Computed values

orthorhombic CdHg$_2$S$_3$ in No. 36, (100) slab, 6.2 Å thick / MS1 / ionization energy: 6.04 eV